First-principles data

Formula	Symmetry	Functional	Result
Co<sub>5</sub>Mn<sub>2</sub>V	I4/mmm	r²SCAN	real permittivity ε′ at 633 nm -1.2; imaginary relative permittivity (2nk) at 633 nm 38
CoCaSrN<sub>2</sub>	C2/m	r²SCAN	effective hole mass parallel to b 1.4 m_e
MoV<sub>2</sub>F<sub>8</sub>	C2/m	r²SCAN+U	3d-projected local density of states at the Fermi level per eV per vanadium atom 3.35; 4d-projected local density of states at the Fermi level per eV per molybdenum atom 0.099; 2p-projected local density of states at the Fermi level per eV per fluorine atom 0.10
La2MnRhO6	C2/m	r²SCAN+U	elastic tensor component C<sub>46</sub> -23.0 GPa
CrTmTeO<sub>6</sub>	P-31c	r²SCAN+U shifted to the HSE06 gap	RI at 589 nm (polarization ⊥ c) 2.01; n<sub>c</sub>(589 nm) 1.91
ErPN2	P21/m	r²SCAN	distance between the nearest phosphorus and nitrogen atoms 1.61 Å; distance between the nearest erbium and nitrogen atoms 2.28 Å
Sc2Se3	C2/c	r²SCAN	distance between the nearest scandium and selenium atoms 2.66 Å
blödite-type Na<sub>2</sub>Mn(SO<sub>4</sub>)<sub>2</sub>·4H<sub>2</sub>O	-	r²SCAN+U	computed minimum vertical gap between the valence and conduction bands 4.46 eV
ScPdBaSe<sub>3</sub>	P2<sub>1</sub>/m	r²SCAN+rVV10	Se 4p-band center vs. E<sub>F</sub> (occupied states) -2.81 eV
Ca3NiPd6Pt2	R-3m	r²SCAN	g(E<sub>F</sub>) 0.64 per eV per atom
Ni<sub>2</sub>Co	I4/mmm	r²SCAN	real permittivity ε′ at 633 nm -9.7; imaginary relative permittivity (2nk) at 633 nm 23
VCaAsO<sub>6</sub>	P-31c	r²SCAN	EFG tensor eigenvalue V<sub>zz</sub> for Ca -1.41 ×10²¹ V/m²; Ca quadrupolar asymmetry parameter η<sub>Q</sub> 0.00; magnitude of C<sub>Q</sub>(Ca) 1.39 MHz; highest-frequency Ca NQR line 0.298 MHz; EFG tensor eigenvalue V<sub>zz</sub> for V 1.57 ×10²¹ V/m²; V quadrupolar asymmetry parameter η<sub>Q</sub> 0.00